First-principles data

Sn4Te4SeS in P2/m by r²SCAN (remark: doubtful) → average DOS within approximately ±0.2 eV of the Fermi level 0.458 states/eV per atom
Rh2CuGe in Fm-3m, cubic by GGA-PBEsol → average DOS within approximately ±0.2 eV of the Fermi level 0.387 states/eV per atom, average electron speed at the Fermi level 5.211 10⁵ m/s, shear modulus (VRH average) 80.10 GPa, polycrystalline Young's modulus (Hill) 215.5 GPa, single-crystal elastic constant C11 310.2 GPa, single-crystal elastic constant C12 192.2 GPa
Ga2Zn in C2/m, monoclinic by GGA-PBEsol → average DOS within approximately ±0.2 eV of the Fermi level 0.352 states/eV per atom, polarization-averaged intraband plasma energy 11.34 eV, mean ρ0 × λ over crystal directions 6.011 10⁻¹⁶ Ω m²
Mg2CoAg in P4/mmm, tetragonal by GGA-PBEsol → average DOS within approximately ±0.2 eV of the Fermi level 0.709 states/eV per atom, average electron speed at the Fermi level 3.543 10⁵ m/s, shear modulus (VRH average) 37.18 GPa, polycrystalline Young's modulus (Hill) 97.46 GPa, single-crystal elastic constant C11 129.4 GPa, single-crystal elastic constant C12 60.45 GPa
WRh in P4/mmm, tetragonal by GGA-PBEsol → average DOS within approximately ±0.2 eV of the Fermi level 0.469 states/eV per atom, average electron speed at the Fermi level 7.648 10⁵ m/s, shear modulus (VRH average) 171.4 GPa, polycrystalline Young's modulus (Hill) 436.9 GPa, single-crystal elastic constant C11 653.0 GPa, single-crystal elastic constant C12 104.4 GPa
MgScIrNi in F-43m, cubic, keeping the MgScIrRh lattice by WC → average DOS within approximately ±0.2 eV of the Fermi level 0.394 states/eV per atom, average electron speed at the Fermi level 4.151 10⁵ m/s, max. atomic spin moment ms 0.000 Bohr magnetons
RhCuAl2 in P6_3mc, hexagonal by HSE → average DOS within approximately ±0.2 eV of the Fermi level 0.330 states/eV per atom
Sc4PAs3 in Cmmm, orthorhombic, uniaxial strain ∥ [010]: +3% by GGA-PBEsol → average DOS within approximately ±0.2 eV of the Fermi level 0.135 states/eV per atom, ΔE vs. the undeformed cell 10.25 meV atom⁻¹, uniaxial stress σ (positive in tension) 5.313 GPa
Ti2Te in P6_3/mmc, hexagonal by HISS → average DOS within approximately ±0.2 eV of the Fermi level 0.499 states/eV per atom
Fe3Al (triiron aluminide) in Fm-3m, cubic, +1% biaxial strain parallel to (001) by GGA-PBEsol → average DOS within approximately ±0.2 eV of the Fermi level 0.897 states/eV per atom, average electron speed at the Fermi level 2.403 10⁵ m/s, spin polarization near EF -34.92 %, max. atomic spin moment ms 2.362 Bohr magnetons, ΔE vs. the undeformed cell 0.873 meV atom⁻¹, average in-plane normal stress (+ tensile, − compressive) 1.472 GPa [measured: unstrained Fe3Al (D03, Fm-3m): ordered moment 1.46 μB (for Fe, 298 K, A site, neutron diffraction)]
Mg2ScPd2 in C2/m, monoclinic, uniaxial strain ∥ [001]: +1.6% by HISS+SOC (remark: doubtful: it relaxed to a cell whose proportions differ from the given one's by over 8%) → average DOS within approximately ±0.2 eV of the Fermi level 0.317 states/eV per atom, ΔE vs. the undeformed cell 1.239 meV atom⁻¹, uniaxial stress σ (positive in tension) 1.328 GPa
RbCd5 in P6/mmm, hexagonal by DFT-LDA → average DOS within approximately ±0.2 eV of the Fermi level 0.426 states/eV per atom
YLaSi2 in Amm2, orthorhombic, keeping the CaLaSi2 lattice by GGA-PBEsol → average DOS within approximately ±0.2 eV of the Fermi level 0.729 states/eV per atom, average electron speed at the Fermi level 3.035 10⁵ m/s, polarization-averaged intraband plasma energy 3.120 eV, mean ρ0 × λ over crystal directions 19.27 10⁻¹⁶ Ω m²
Pt2AuAl in P4/mmm, on the lattice of Pt2CuAl by optB86b-vdW → average DOS within approximately ±0.2 eV of the Fermi level 0.209 states/eV per atom
Ti6Ga2C in Fm-3m, cubic by HLE17 → average DOS within approximately ±0.2 eV of the Fermi level 0.546 states/eV per atom, spin polarization near EF -15.87 %, max. atomic spin moment ms 0.911 Bohr magnetons
TaRh2Al3 in P4mm, tetragonal, keeping the TaAg2Al3 lattice by WC (remark: doubtful: a control may not isolate what it is meant to, or may not be quite as described) → average DOS within approximately ±0.2 eV of the Fermi level 0.482 states/eV per atom
Sn2AsS in R-3m, rhombohedral by SCAN+rVV10 → average DOS within approximately ±0.2 eV of the Fermi level 0.495 states/eV per atom
WMoPd4 in P4/mmm by SOGGA → average DOS within approximately ±0.2 eV of the Fermi level 0.743 states/eV per atom
KS8 in I-4m2, tetragonal by r²SCAN → average DOS within approximately ±0.2 eV of the Fermi level 0.439 states/eV per atom
L1₁-ordered PtCu, at 6 GPa by DFT-LDA → average DOS within approximately ±0.2 eV of the Fermi level 0.396 states/eV per atom, average electron speed at the Fermi level 7.814 10⁵ m/s
Ta4AlW5 in P4/mmm by HISS+SOC → average DOS within approximately ±0.2 eV of the Fermi level 0.488 states/eV per atom
HfRhNiCu in Pmmm, orthorhombic by HSEsol → average DOS within approximately ±0.2 eV of the Fermi level 0.229 states/eV per atom, average electron speed at the Fermi level 3.450 10⁵ m/s
La3CaAu in Pm-3m, cubic by r²SCAN → average DOS within approximately ±0.2 eV of the Fermi level 2.533 states/eV per atom, polarization-averaged intraband plasma energy 2.754 eV, mean ρ0 × λ over crystal directions 12.07 10⁻¹⁶ Ω m²
Ru6GeSi2 in P-62m, hexagonal, keeping the Pd6GeSi2 lattice by GGA-PBEsol → average DOS within approximately ±0.2 eV of the Fermi level 1.254 states/eV per atom, spin polarization near EF -20.12 %, max. atomic spin moment ms 0.374 Bohr magnetons